DFT results

| formula | method | remark | ΔE_O [eV] |
|---|---|---|---|
| Os(0001) at +2% strain, 270 °C, 10000 Pa | RPBE | counted from water less hydrogen | -0.20 |
| Os/Re/Ru(0001) at 200 °C and 100 Pa | VASP (RPBE) | counted from water less hydrogen | -0.03 |
| Pt/Ir(111), 300 °C, 10000 Pa | VASP (RPBE) | counted from water less hydrogen | 1.87 |
| +0.7% strained Rh3Au/Os(0001) surface at 10000 Pa and 110 °C | RPBE | counted from water less hydrogen | 0.61 |
| Pt/Ir/Ru(0001) under −1.5% strain at 75 °C and 100 Pa | RPBE | counted from water less hydrogen | 2.29 |
| Pt3Ru/Ru(0001) surface at 100 Pa and 250 °C | RPBE | counted from water less hydrogen | 1.28 |
| Os/Ru(0001) under −2% strain at 50 °C and 5 Pa | VASP (RPBE) | counted from water less hydrogen | 0.14 |
| Pd/Pt(111) under +1.5% strain at 140 °C and 100 Pa | RPBE | counted from water less hydrogen | 1.22 |